Calculated properties

bare TiN(100), reaction MoCl5 → MoCl4* + Cl* at a full inhibitor layer of p-toluidine (bound by toluidine → C7H8N* + ½ H2; 5.6 per nm²), 1.78 nm² cell, gas at 10 Pa
functional: transition-state theory on optB88-vdW//r2SCAN+rVV10
remark: not checked against measurements; from a constrained structure, not a true saddle; the top may be a constrained point on the way into the layer; with estimated vibrations
log10 of the reaction probability per collision (400 °C): -52.5